DFT results

Task: estimate the rMS-RPBEl result for DyPtSb [I-4m2].
Answer: density of states N(E) averaged over approximately EF ± 0.4 eV 1.343 states/eV per atom and maximum site-projected spin moment 4.648 μB

Task: estimate the HSE12s result for CaIr2In7 [I4/mmm, #139].
Answer: mean atomic volume 22.8 A^3/atom

Task: estimate the mBEEF result for Li3SbO4 [I4/mmm, #139].
Answer: heat of formation -2.04 eV per atom

Task: estimate the r²SCAN result for La2Cu2Se5 [P4_2/m, #84].
Answer: density 5.820 g/cc, average nearest-neighbour interatomic distance 2.625 Å, a 8.135 Å, lattice parameter c 6.896 Å and mean first-shell distance ⟨R⟩ for the Se site 2.630 Å

Task: estimate the r²SCAN result for CaSnCl6 [R-3, #148].
Answer: heat of formation -1.69 eV per atom

Task: estimate the PBEsol result for MnF3 [Pm-3m] (spins ferromagnetic).
Answer: a 3.842 Å, density 3.277 g/cc and average nearest-neighbour interatomic distance 1.921 Å
Experimentally, MnF3 (triclinic, distorted rhombohedral, P-1) has a density of 3.66 g/cm³ (powder, X-ray diffraction).

Task: estimate the HSE06+D3 result for C4H15B11Br6Pb [P-1, #2].
Answer: computed direct band gap 4.894 eV

Task: estimate the r²SCAN result for AlN ([1-100], [11-20] shear strain component = +1.5%).
Answer: conduction-band effective mass 0.31 m0

Task: estimate the LDA result for Na2ScSbSe2S2 [P2/m, #10].
Answer: hole conductivity effective mass (directional harmonic mean) 0.337 m0

Task: estimate the PBEsol result for Al7NSb6 [I-4m2].
Answer: heat of formation -0.07 eV per atom

Task: estimate the PET-OMat-S (machine-learned potential) result for Ca2CuGe2 [C2/m, #12] (+0.5% strain applied along the [100] axis).
Answer: mean atomic volume 21.7 A^3/atom

Q: What does HSE06 give for UNi2In [Fm-3m] (+3.6% biaxial strain in the (001) plane) (remark: doubtful: the cells may be in different spin or electronic states, so their differences needn't come from the stated change)?
A: The mean atomic volume is 17.5 A^3/atom.